{"compound": "bare Ru(0001) vs. methylated a-SiO₂ as a SiOCH model (2.8 nm⁻² Si-CH₃, 1.4 nm⁻² OH)", "system": "initial uptake of tricarbonyl(trimethylenemethane)ruthenium after the inhibitor trimethylamine (100 Pa; a full layer wherever it stays), partial pressure of the precursor: 10 Pa", "method": "transition-state theory on rev-vdW-DF2//r2SCAN+rVV10 (no better than guessing on published processes)", "remark": "this method missed its lab check on sticking probabilities; first steps on ideal surfaces, not a film's selectivity; one patch of a glass that a learned potential made; the limits are for a further step that takes 1 s or no time; the slab may have a lower form; this approach missed its lab check on selectivity; uptake on Ru(0001) is rough; uptake on SiOCH may be too low", "lower estimate of log10 of the relative uptake rate, Ru(0001) vs. SiOCH, at T = 250 °C": -2.8, "lower estimate of log10 of the relative uptake rate, Ru(0001) vs. SiOCH, at T = 350 °C": -2.4, "log10(uptake rate on Ru(0001) / uptake rate on SiOCH) at 250 °C, upper limit": -0.4, "log10(uptake rate on Ru(0001) / uptake rate on SiOCH) at 350 °C, upper limit": 1.7}